With r²SCAN, we obtain for Co8H3 (Pbam) a formation energy of 0.1 eV per atom.
Calculations on HfMo3Re3 (#187) with r²SCAN+rVV10 yield a formation energy of -0.1 eV per atom.
With GGA-PBE, we obtain for Y6NiTe2 (#189) a formation energy of -0.7 eV per atom.
Calculations on L12 MnPt3 (#221) with r²SCAN yield a formation energy of -0.5 eV per atom.
With GGA-PBE, we obtain for CsCr5S8 (#12) a formation energy of -0.8 eV per atom.
Calculations on alpha-CuAlBr4 (P-42c) with GGA-PBE yield a formation energy of -0.9 eV per atom.
Calculations on BaMg2F6 (#162) with HSE yield a formation energy of -3.8 eV per atom.
With r²SCAN+rVV10, we obtain for CsGaS2-mC16 a formation energy of -1.3 eV per atom.